r²SCAN predicts that a (11-1) slab of LaWBO6 (P21) has a surface energy per unit area of 0.78 J m⁻².
r²SCAN predicts that the (11-21) surface of Ba3In (P63/m) has a surface energy per unit area of 0.44 J m⁻².
r²SCAN predicts that the (001) surface of CaNiSn3 (I4mm) (no spin) has a surface energy per unit area of 0.74 J m⁻².
r²SCAN predicts that the (110) surface of Ni2TiSi (Fm-3m) (no spin) has a surface energy per unit area of 1.86 J m⁻².
r²SCAN predicts that a (111) slab of Mg7Pd2Ga2 (C2/m) has a surface energy per unit area of 0.95 J m⁻².
r²SCAN predicts that the (02-3) surface of Ge7Si25 (P1) (remark: may be polar) has a surface energy per unit area of 1.56 J m⁻².
r²SCAN predicts that a (110) slab of HfSb (P213) has a surface energy per unit area of 1.21 J m⁻².
r²SCAN+rVV10 predicts that the (010) surface of SrO3 (Aea2) has a surface energy per unit area of 0.69 J m⁻².
r²SCAN+rVV10 predicts that the (110) surface of AsTeSe4 (C2/m) has a surface energy per unit area of 0.25 J m⁻².
r²SCAN predicts that a (110) slab of La11Mg9Co4 (Cmmm) has a surface energy per unit area of 0.81 J m⁻².
r²SCAN predicts that a (130) slab of BaYCuS3 (Cmcm) has a surface energy per unit area of 0.50 J m⁻².
r²SCAN+rVV10 predicts that the (03-31) surface of CsSn6Te8 (P-3) has a surface energy per unit area of 0.35 J m⁻².
r²SCAN predicts that a (40-1) slab of Cd2Sn2As3P (C2) has a surface energy per unit area of 0.67 J m⁻².
r²SCAN gives a (015) slab of V5GaC2 (Immm) a surface energy per unit area of 2.82 J m⁻².
r²SCAN+rVV10 gives the (20-1) surface of Pd3AgBi (P21/m) a surface energy per unit area of 1.23 J m⁻².
r²SCAN gives the (310) surface of A15 Mo3Os (Pm-3n) a surface energy per unit area of 3.18 J m⁻².
r²SCAN gives the (100) surface of In2O3 (Pbcn) a surface energy per unit area of 1.28 J m⁻².
r²SCAN+rVV10 gives a (110) slab of Cd4SeS3 (P-43m) a surface energy per unit area of 0.55 J m⁻².
r²SCAN+rVV10 gives a (110) slab of Rb2SiP2 (Ibam) a surface energy per unit area of 0.29 J m⁻².
r²SCAN+rVV10 gives a (152) slab of Cd5Te4S (Imm2) a surface energy per unit area of 0.39 J m⁻².
r²SCAN predicts that a (210) slab of Fe8Co (I4/mmm) has a surface energy per unit area of 2.61 J m⁻².
r²SCAN predicts that a (301) slab of KCuS (Pnma) (remark: perhaps lowered by a distortion) has a surface energy per unit area of 0.31 J m⁻².
r²SCAN+rVV10 predicts that a (110) slab of Hg4Te3S (P-4m2) has a surface energy per unit area of 0.20 J m⁻².
r²SCAN gives a (110) slab of TmCu4Ag (F-43m) a surface energy per unit area of 1.68 J m⁻².
r²SCAN predicts that a (0001) slab of Ca5CuSi3 (P63/mcm) has a surface energy per unit area of 0.40 J m⁻².
r²SCAN predicts that a (111) slab of LiMgP (P-43m) has a surface energy per unit area of 0.62 J m⁻².
r²SCAN predicts that a (01-15) slab of Ti3N2 (R-3c) has a surface energy per unit area of 2.60 J m⁻².
r²SCAN gives a (023) slab of Sn2MoO6 (Cmmm) a surface energy per unit area of 0.83 J m⁻².
r²SCAN+rVV10 gives a (100) slab of NaTlS3 (Cmc21) a surface energy per unit area of 0.22 J m⁻².
r²SCAN predicts that a (001) slab of CaAg10Zn2 (Fmmm) has a surface energy per unit area of 1.00 J m⁻².
r²SCAN+rVV10 predicts that a (331) slab of LiSiB (F-43m) (remark: may be polar) has a surface energy per unit area of 1.98 J m⁻².
r²SCAN gives a (100) slab of Bi3InTa4O16 (P2) (remark: may be polar) a surface energy per unit area of 1.50 J m⁻².